Computed values

According to hybrid DFT (HSE06), aluminum incorporated on the titanium sublattice in Li₃TlTiS₄ (No. 215) has a (+/-) level relative to the valence band maximum of 1.09 eV and a (+/-) level's depth below the conduction band minimum of 2.52 eV. According to DFT (r2SCAN), the (010) Sr₂NbN₃ surface (No. 15) (terminated by 2 Sr, with 2 N beneath, from the bulk band edges) has an IP of 2.5 eV. According to r2SCAN with HSE06 band edges, hydrogen at an interstitial site in triclinic La₂W₂O₉ has an E_ZPL (hole capture, initial charge 0) of 3.66 eV, a Franck–Condon relaxation energy on hole trapping by the 0 charge state of 0.97 eV, an average vibrational quantum for hole capture by a center of charge 0 of 78 meV, a lower-bound estimate of the Huang–Rhys parameter S for hole trapping in charge state 0 of 12.5, a classical barrier height E_b for nonradiative h⁺ capture at q = 0 of 1.85 eV and a peak photon energy emitted if hole capture by the 0 charge state is radiative of 2.68 eV. According to r2SCAN+rVV10, the (100) MgCl₂·H₂O surface (No. 62) (Cl-terminated, with H beneath) has an energy of occupied surface states above the valence band maximum of 0.34 eV, an onset of empty surface states below the bulk CB edge of 0.30 eV and an isotropic part of the surface stress tensor (positive for tension) of 0.2 N/m. At the hybrid DFT (HSE06) level, iron incorporated on the antimony sublattice in Ba₂GeSb₄S₁₀ (No. 135) (Wyck. 8h, x/a = 0.04, y/b = 0.84, z/c = 0) shows a (0/-) level relative to the valence band maximum of 0.64 eV, a (0/-) level's depth below the conduction band minimum of 1.22 eV, a (-/3-) level relative to the valence band maximum of 1.56 eV and a (-/3-) level's depth below the conduction band minimum of 0.30 eV. At the r2SCAN with HSE06 band edges level, chlorine incorporated on the sulfur sublattice in Cu₁₀Te₄S₁₃ (No. 8) (4b site (0.37, 0.37, 0.52)) (remark: further charges may be stable) shows a (0/-) level relative to the valence band maximum of 0.98 eV and a (0/-) level's depth below the conduction band minimum of 0.27 eV. According to DFT (r2SCAN), a neutral vacancy on the scandium sublattice in Sc₄Rh₇Ge₆ (No. 229) (in the scandium-rich limit) has a formation energy of 4.0 eV. At the r2SCAN with HSE06 band edges level, Li on Ca's site in Ca3Zn3Te2O12 (Ia-3d) (remark: further charges may be stable) shows a (0/-) level relative to the valence band maximum of 1.26 eV and a (0/-) level's depth below the conduction band minimum of 2.97 eV. According to hybrid DFT (HSE06), the titanium-nitrogen pair (Ti(Hf)–Nᵢ) in baddeleyite-type HfO₂ (remark: Ti_Hf–N_i(-3) can rearrange into a lower defect; Ti_Hf–N_i can rearrange into a lower defect; N_i(-3) can rearrange into a lower defect; the host may rearrange around N_i(-3); N_i can rearrange into a lower defect) has a pairing energy for Ti(Hf)⁰ + Nᵢ³⁻ ⇌ (Ti(Hf)-Nᵢ)³⁻ (energy cost of separating the pair) of 0.72 eV. At the r2SCAN with HSE06 band edges level, O vacancy in Ca2Al2O5 (Ima2) (site 8c at 0.01 0.75 0.24) (remark: further charges may be stable) shows an unpaired electron number in the q = +2 state of 0.00, an unpaired electron number in the q = +1 state of 1 and an unpaired electron number in the q = 0 state of 0.00. According to r2SCAN+rVV10 with HSE06 band edges, F on Te's site in Mg3Te2Se (Cc) (site 4a at 0.39 0.08 0.14) has a (+/0) level relative to the valence band maximum of 2.39 eV, a (+/0) level's depth below the conduction band minimum of 0.82 eV, a (0/-) level relative to the valence band maximum of 2.46 eV and a (0/-) level's depth below the conduction band minimum of 0.74 eV. According to hybrid DFT (HSE06), the vacancy-hydrogen pair (V(B)–Hᵢ) in c-BN has a total spin moment for q = +1 of 1 Bohr magnetons, a total spin moment for q = 0 of 2 Bohr magnetons, a total spin moment for q = -1 of 1 Bohr magnetons and a total spin moment for q = -2 of 0 Bohr magnetons. According to DFT (r2SCAN), the (101̄0) B82-Zr₂Al surface (No. 194) (terminated by half a layer of Zr, with ZrAl beneath) has an isotropic part of the surface stress tensor (positive for tension) of 0.9 N/m. At the DFT (r2SCAN) level, the (0001) Sc₂AsSe surface (No. 166) (terminated by half a layer of Se, with Sc beneath) shows an outward relaxation of surface Se atoms relative to the slab center of -0.07 Å. At the DFT (r2SCAN) level, the gold-bismuth pair (Au(Si)–Bi(Si)) in Si shows a (+/0) level relative to the valence band maximum of 0.09 eV and a (0/-) level relative to the valence band maximum of 0.52 eV. At the DFT (r2SCAN) level, delafossite AgInO2 (R-3m) shows an energy above hull (E_hull) of 0.0 meV per atom, a cohesive energy of the solid of 3.98 eV/atom and a mass density of 7.17 g/cm^3. At the r2SCAN+rVV10 level, the (110) stannite-type Cu₂CdSiTe₄ surface (terminated by half a layer of Cu, with Te beneath, from the bulk band edges) shows an IP of 5.0 eV. At the r2SCAN+rVV10 level, the (110) Ca₈Sb₅Te surface (No. 82) (Te-terminated, with Ca beneath and, on the other side, Ca-terminated, with Sb, 2 Ca, Sb, Ca and Sb beneath) shows a surface energy averaged over both terminations of 0.80 J/m2 and a tensile surface stress averaged over both faces and all in-plane directions of 0.0 N/m. At the r2SCAN with HSE06 band edges level, a barium self-interstitial in α-BaCu₂Se₂ (remark: further charges may be stable) shows an E_ZPL (hole capture, initial charge 0) of 1.39 eV, a Franck–Condon relaxation energy on hole trapping by the 0 charge state of 0.35 eV, a peak photon energy emitted if hole capture by the 0 charge state is radiative of 1.04 eV and a luminescence band width at 300 K for capture of a hole by the defect with charge 0 of 0.32 eV. At the r2SCAN+U level, the (101̄) Sr₂FeTaO₆ surface (No. 14) (terminated by 2 O, with O beneath, from the bulk band edges) shows an IP of 6.5 eV. At the hybrid DFT (HSE06) level, manganese incorporated on the indium sublattice in SrIn₂Se₄ (No. 70) (Wyck. 32h, x/a = 0.09, y/b = 0.0, z/c = 0.95) shows a (+/0) level relative to the valence band maximum of 0.12 eV, a (+/0) level's depth below the conduction band minimum of 2.43 eV, a (0/-) level relative to the valence band maximum of 0.63 eV and a (0/-) level's depth below the conduction band minimum of 1.93 eV. At the r2SCAN+rVV10 with HSE06 band edges level, antimony incorporated on the tellurium sublattice in chalcopyrite AgAlTe₂ (at the defect's most favorable μ limit) shows a defect formation energy at the valence band maximum (q = +2) of 1.69 eV, a defect formation energy at the valence band maximum (q = +1) of 1.16 eV, a defect formation energy at the valence band maximum (q = 0) of 0.94 eV and a defect formation energy at the valence band maximum (q = -1) of 1.68 eV. At the DFT (r2SCAN) level, the (110) La₅Bi₂O₁₂ surface (No. 12) (terminated by half a layer of LaO₂, with 2 O beneath) shows an outward relaxation of surface O atoms relative to the slab center of -0.18 Å and an outward relaxation of surface La atoms relative to the slab center of -0.49 Å. At the r2SCAN with HSE06 band edges level, a vacancy on the oxygen sublattice in Ba₂WO₅ (No. 62) (4a site (0, 0, 0), most favorable growth conditions for the defect) (remark: further charges may be stable) shows a defect formation energy at the valence band maximum (q = +2) of -5.93 eV, a defect formation energy at the valence band maximum (q = +1) of -2.47 eV and a defect formation energy at the valence band maximum (q = 0) of 1.62 eV. At the r2SCAN with HSE06 band edges level, aluminum incorporated on the germanium sublattice in CaGeO₃ perovskite (No. 62) shows a ZPL energy for electron capture by the 0 charge state of 3.02 eV, a Franck–Condon shift for electron capture at charge 0 of 0.96 eV, a mean energy of the phonons coupled to electron capture by a center of charge 0 of 65 meV, a HR factor S, lower limit (e⁻ capture, charge state 0) of 14.7, a classical energy barrier to non-radiative electron capture by the defect in charge state 0 of 1.10 eV and a PL band maximum ħω_max for radiative capture of a CBM electron in charge state 0 of 2.06 eV. According to DFT (r2SCAN), FeCo6Al5 (Cmmm) has a Fe–Co nearest-neighbor distance of 2.44 Å and a Co–Al nearest-neighbor distance of 2.45 Å. According to r2SCAN+rVV10, the (0001) hexagonal GeSb₂Te₄ surface (Te-terminated, with Sb beneath) has an outward relaxation of surface Te atoms relative to the slab center of -0.01 Å. According to r2SCAN+U+rVV10, the (133) CsWCl₆ surface (No. 15) (terminated by 2 Cl (out of CsWCl₆), with CsWCl₄ (out of CsWCl₆) and CsWCl₆ beneath) has a magnetization integrated within the sphere around each topmost W atom of 0.62 Bohr magnetons. At the DFT (r2SCAN) level, a dilute Hf solute in BaIr2Al9 (P6/mmm) (remark: it replaces Al; with a chemical potential of -0.39 eV for the replaced atom) shows an impurity solution energy relative to its pure element of 0.89 eV. At the hybrid DFT (HSE06) level, the (111) AlMo₄S₈ surface (No. 216) (Mo-terminated, with 3 S beneath, from the bulk band edges) shows an IP of 3.8 eV. At the hybrid DFT (HSE06) level, the (110) Pb₃SnTe₄ surface (No. 221) (terminated by half a layer of Pb₂Te₂, with PbSnTe₂ beneath, from the bulk band edges) shows a conduction band minimum below the vacuum level of 3.7 eV. At the DD-RSH-CAM level, C on N's site in α-P3N5 (C2/c) (site 8f at 0.14 0.36 0.9) shows a (+/0) level relative to the valence band maximum of 0.15 eV, a (+/0) level's depth below the conduction band minimum of 6.27 eV, a (0/-) level relative to the valence band maximum of 2.41 eV and a (0/-) level's depth below the conduction band minimum of 4.01 eV.